Calculated properties

According to r2SCAN meta-GGA, Nb3MoMn8Sn4 [Pm-3m] has a magnetization M of 1.36 μB/atom.

At the r²SCAN+rVV10 level, TlAg2IO6 [R-3] shows a volume per atom of 12.8 Å3/atom.

According to r2SCAN meta-GGA, NaSrNbVO6 [I4122] has a formation energy per atom of -2.85 eV/atom.

According to r2SCAN meta-GGA, RbKBa3Fe4WO13 [P63mc] has a volume per atom of 15.2 Å3/atom.